orthorhombic Ca2Sn by r²SCAN => ρ 3.45 g/cm^3, energy relative to the most stable decomposition products -64 meV atom⁻¹, E_coh per atom 3.24 eV/atom [experiment: density = 3.47 g/cm³ (single crystal, 273 K)]